First-principles data

- RhW₂Ta₃ (space group P4/mmm, No. 123): HISS V/N 16.4 Å3/atom
- Sb₂O₅ (space group Fdd2, No. 43), -2% biaxial strain in the (001) plane: GGA-PBEsol (remark: without LO-TO splitting) ω_max(Γ) 835 cm⁻¹
- Sn2OH2 (space group C2/m), on the lattice of Sn2OF2: HSE calculated band gap 0.70 eV
- Mg2Cu2AsP (space group Imma): r²SCAN ρ_calc 4.964 g/cm³, average nearest-neighbor distance 2.516 Å, cell parameter a 5.475 Å, b-axis length 5.550 Å, unit cell dimension c 12.40 Å, average distance from As to its 9 nearest neighbors 2.663 Å
- LiRuF6 (space group P312), +2% biaxial strain in the (11-20) plane: r2SCAN+D3(BJ) largest local magnetic moment (spin contribution) 1.832 Bohr magnetons, ΔE vs. the undeformed cell 2.105 meV per atom, ⟨σ∥⟩ (tension positive) 1.403 GPa
- In₃AuSb₂Te₂ (space group P4̄m2, No. 115): GGA-PBEsol calculated band gap 0.00 eV
- MoW₄Nb (space group C2/m, No. 12): MACE-MPA-0 (machine-learned potential) (remark: without LO-TO splitting) ω_max(Γ) 260 cm⁻¹
- W2TiAl (space group P42/mmc): TM formation enthalpy -0.12 eV/atom
- Ga₄In₂PAs₅ (space group Pmm2, No. 25), -3.6% uniaxial strain along [001], other dimensions held: evGW0@PBEsol calculated lowest direct bandgap 1.191 eV
- CsK2TlCl4 (space group P2/m), +2.4% biaxial strain in the (001) plane: OFR2 calculated band gap 4.08 eV
- BaLi₂S₂ (space group P3̄m1, No. 164): r2SCAN+D3(BJ) formation enthalpy -1.89 eV/atom
- Al₆WNbNi₄ (space group C2/m, No. 12), on the lattice of Ti4NbWAl6: PET-OMat-S (machine-learned potential) wavenumber of the lowest-lying optical phonon at the Brillouin zone centre (negative if imaginary) -44.96 cm⁻¹
- AuLiCl₂ (space group I4̄2d, No. 122): HSE calculated band gap 2.54 eV
- AuPtAg₁₀ (space group Fmmm, No. 69), +1.5% biaxial strain in the (100) plane: EAM (force field) V/N 16.9 Å3/atom
- Zn₂PdPt₃Y₂ (space group P3m1, No. 156): r²SCAN N(E) within ~0.2 eV of EF 0.367 states/eV per atom
- Ga₂Mg₄BaSi (space group P4/mmm, No. 123): SCAN+rVV10 V/N 23.5 Å3/atom